At the DFT (PBEsol) level, the (001) face of orthorhombic BaAsF (space group Cmcm) (8.7 Å film) (remark: doubtful) shows an average DOS within approximately ±0.2 eV of the Fermi level of 0.283 states/eV per atom.
At the WC level, the (101) face of tetragonal In<sub>4</sub>CuAu (space group P4/mmm) (7.4 Å film) (remark: doubtful) shows an average DOS within approximately ±0.2 eV of the Fermi level of 0.472 states/eV per atom.
At the r2SCAN+rVV10 level, the (10-11) face of rhombohedral TaSc<sub>6</sub>O<sub>12</sub> (space group R-3) (11.8 Å film) shows an average DOS within approximately ±0.2 eV of the Fermi level of 0.445 states/eV per atom.
According to mTASK, the (110) face of tetragonal CuYP (space group I4<sub>1</sub>md) (4.1 Å film) has an average DOS within approximately ±0.2 eV of the Fermi level of 0.442 states/eV per atom.